Ga₃IrLa₂ in Cm, 193Ir nuclear gamma resonance (NGR) spectrum / r2SCAN / Ir isomer shift relative to Ir metal 0.86 mm/s
IrTc₃ in P6₃/mmc, 193Ir nuclear gamma resonance (NGR) spectrum / r2SCAN / Ir isomer shift relative to Ir metal 1.22 mm/s